Simulation summary

Formula & Space group & Theory & Result \\
\hline
RbTl(SeO4)2 & R-3 & r²SCAN & d$_{NN}$(Se–O) 1.62 Å; d$_{NN}$(Tl–O) 2.25 Å; d$_{NN}$(Rb–O) 3.06 Å \\
BaPuCl$_5$ & C2/c, No. 15 & r2SCAN+U & d$_{NN}$(Pu–Cl) 2.67 Å; d$_{NN}$(Ba–Cl) 3.02 Å \\
Ca2IClF2 & P4mm & r2SCAN+rVV10 & d$_{NN}$(Ca–F) 2.30 Å; d$_{NN}$(Ca–Cl) 2.95 Å; d$_{NN}$(Ca–I) 3.25 Å \\
YPtZn$_2$Ga & Imm2, No. 44 & r²SCAN & d$_{NN}$(Pt–Zn) 2.49 Å; nearest-neighbour Zn–Zn distance 2.53 Å; d$_{NN}$(Pt–Ga) 2.57 Å; d$_{NN}$(Y–Pt) 3.05 Å \\
FeNb$_3$Se$_8$S$_2$ & Pm, No. 6 & r2SCAN+rVV10 & d$_{NN}$(Nb–S) 2.33 Å; nearest-neighbour Se–Se distance 2.36 Å; d$_{NN}$(Fe–S) 2.37 Å; d$_{NN}$(Fe–Se) 2.60 Å; d$_{NN}$(Nb–Se) 2.63 Å \\
Li$_3$TaO$_4$ & Pmn2$_1$, No. 31 & r²SCAN & d$_{NN}$(Ta–O) 1.86 Å; d$_{NN}$(Li–O) 1.95 Å \\
Ca$_4$AsCl$_5$ & C2/m, No. 12 & r2SCAN+rVV10 & d$_{NN}$(Ca–Cl) 2.73 Å; d$_{NN}$(Ca–As) 2.85 Å \\
La$_2$ScPt$_4$Al$_3$ & P$\bar{4}$m2, No. 115 & r²SCAN & d$_{NN}$(Pt–Al) 2.52 Å; d$_{NN}$(Sc–Pt) 2.67 Å; d$_{NN}$(La–Pt) 3.32 Å \\
Co$_3$Mn(PO$_4$)$_4$ & Pm, No. 6 & r2SCAN+U & d$_{NN}$(P–O) 1.52 Å; d$_{NN}$(Co–O) 1.85 Å; d$_{NN}$(Mn–O) 1.86 Å \\
SrBiCuS$_3$ & Pnma, No. 62 & r²SCAN & d$_{NN}$(Cu–S) 2.30 Å; d$_{NN}$(Bi–S) 2.64 Å; d$_{NN}$(Sr–S) 3.02 Å \\
MgRh$_2$Sn$_2$ & P4/mbm, No. 127 & r²SCAN & d$_{NN}$(Rh–Sn) 2.69 Å; d$_{NN}$(Mg–Rh) 2.77 Å \\
Mg$_2$ZrIn$_4$Sn & I4/mmm, No. 139 & r²SCAN & d$_{NN}$(In–Sn) 3.18 Å; d$_{NN}$(Mg–In) 3.18 Å; d$_{NN}$(Zr–In) 3.18 Å \\
SrYAl & Cmcm, No. 63 & r²SCAN & nearest-neighbour Al–Al distance 2.66 Å; d$_{NN}$(Y–Al) 3.12 Å; d$_{NN}$(Sr–Al) 3.38 Å \\
Cs3DyY2S6 & C2/m & r2SCAN+rVV10 & d$_{NN}$(Dy–S) 2.76 Å; d$_{NN}$(Y–S) 2.77 Å; d$_{NN}$(Cs–S) 3.46 Å \\
Sm$_2$AlGe$_6$ & C2/m, No. 12 & r²SCAN & nearest-neighbour Ge–Ge distance 2.48 Å; d$_{NN}$(Al–Ge) 2.51 Å; d$_{NN}$(Sm–Ge) 3.09 Å \\
Tl$_3$NpF$_7$ & Cm, No. 8 & r²SCAN & d$_{NN}$(Np–F) 2.18 Å; d$_{NN}$(Tl–F) 2.50 Å \\